Calculated properties

AgScHf2O6 (#12) by r²SCAN → net magnetic moment 0.00 μB per atom